At the PET-OMat-S (machine-learned potential) level, N2NbV (#156) shows an arithmetic mean of the Voigt and Reuss shear moduli of 30.17 GPa, a Young's modulus (Voigt–Reuss–Hill average) of 86.49 GPa, a C11 of 244.8 GPa, a C12 of 188.7 GPa, a C13 of 200.4 GPa and a C33 of 294.9 GPa.
At the EDIP (force field) level, silicon-III shows an arithmetic mean of the Voigt and Reuss shear moduli of 14.01 GPa, a Young's modulus (Voigt–Reuss–Hill average) of 40.47 GPa, a C11 of 135.4 GPa, a C12 of 114.7 GPa, a C44 of 17.16 GPa and a VRH Poisson's ratio of 0.445. When Si (Fd-3m) is measured, the shear modulus is 66.7 GPa (298 K, Voigt-Reuss-Hill average) and the Young's modulus is 169 GPa (single crystal, bulk crystal). When Si (diamond, Fd-3m) is measured, the Poisson's ratio is 0.22 (single crystal).
According to MACE-MPA-0 (machine-learned potential), HfNbO6Pb2 (#225) has an arithmetic mean of the Voigt and Reuss shear moduli of 53.57 GPa, a Young's modulus (Voigt–Reuss–Hill average) of 144.8 GPa, a C11 of 285.7 GPa, a C12 of 101.4 GPa, a C44 of 36.65 GPa and a VRH Poisson's ratio of 0.352.
According to DFT-r2SCAN, Cu2GaO4Sc (#164) has an arithmetic mean of the Voigt and Reuss shear moduli of 54.14 GPa, a Young's modulus (Voigt–Reuss–Hill average) of 145.8 GPa, a C11 of 227.2 GPa, a C12 of 84.93 GPa and a C13 of 107.4 GPa.
According to MACE-MPA-0 (machine-learned potential), Hf2NiSi4Ti (#6) has an arithmetic mean of the Voigt and Reuss shear moduli of 54.30 GPa, a Young's modulus (Voigt–Reuss–Hill average) of 144.8 GPa, a VRH Poisson's ratio of 0.333, a polycrystalline longitudinal sound velocity of 5.259 km s⁻¹, a transverse acoustic velocity vT in polycrystalline form of 2.629 km s⁻¹ and a Debye temperature from elastic constants of 354.3 K.
At the PET-OMat-S (machine-learned potential) level, Sn3Te8Zr (#166) shows an arithmetic mean of the Voigt and Reuss shear moduli of 8.65 GPa, a Young's modulus (Voigt–Reuss–Hill average) of 22.77 GPa, a C11 of 35.16 GPa, a C12 of 15.54 GPa, a C13 of 13.67 GPa and a C33 of 30.48 GPa.
At the DFT (LDA) level, SnGe2S3 (P3m1) shows an arithmetic mean of the Voigt and Reuss shear moduli of 31.66 GPa, a Young's modulus (Voigt–Reuss–Hill average) of 79.51 GPa, a C11 of 118.3 GPa, a C12 of 28.88 GPa and a C13 of 38.22 GPa.
At the EAM (force field) level, Mo12Pt2AgAl (P2/m) shows an arithmetic mean of the Voigt and Reuss shear moduli of 106.5 GPa, a Young's modulus (Voigt–Reuss–Hill average) of 277.3 GPa, a VRH Poisson's ratio of 0.302, a polycrystalline longitudinal sound velocity of 5.927 km s⁻¹, a transverse acoustic velocity vT in polycrystalline form of 3.155 km s⁻¹ and a Debye temperature from elastic constants of 414.2 K.
According to PET-OMat-S (machine-learned potential), ordered Sn1.5Ge0.5C (#156) has an arithmetic mean of the Voigt and Reuss shear moduli of 34.22 GPa, a Young's modulus (Voigt–Reuss–Hill average) of 88.96 GPa, a C11 of 113.9 GPa, a C12 of 37.14 GPa, a C13 of 60.32 GPa and a C33 of 133.6 GPa.
According to DFT-PBEsol, tantalum tetratelluride (#124) has an arithmetic mean of the Voigt and Reuss shear moduli of 17.65 GPa, a Young's modulus (Voigt–Reuss–Hill average) of 46.10 GPa, a C11 of 86.79 GPa, a C12 of 26.75 GPa, a C13 of 10.74 GPa and a C33 of 86.62 GPa.
At the rigid-ion Morse (force field) level, CuAlO2 (Pna21) (remark: doubtful: it relaxed to a cell whose proportions differ from the given one's by over 8%) shows an arithmetic mean of the Voigt and Reuss shear moduli of 50.15 GPa, a Young's modulus (Voigt–Reuss–Hill average) of 138.7 GPa, a VRH Poisson's ratio of 0.383, a polycrystalline longitudinal sound velocity of 6.927 km s⁻¹, a transverse acoustic velocity vT in polycrystalline form of 3.020 km s⁻¹ and a Debye temperature from elastic constants of 483.7 K.
According to MACE-MPA-0+D3(BJ) (machine-learned potential), Sc2InGaO6 (P-3m1) has an arithmetic mean of the Voigt and Reuss shear moduli of 44.20 GPa, a Young's modulus (Voigt–Reuss–Hill average) of 121.1 GPa, a C11 of 230.3 GPa, a C12 of 188.2 GPa, a C13 of 81.12 GPa and a C33 of 245.6 GPa.